ordered Hf0.5Zr0.5Se0.25S0.75Te, freestanding sheet
functional: PBEsol
work function Φ: 5.0 eV

IrCoAl4 in P4/mmm, #123, neutral aluminum vacancy, 24-atom cell, from the pure elements
functional: PBE
remark: doubtful: it includes the strain energy of another functional's geometry
ΔE_f: 1.7 eV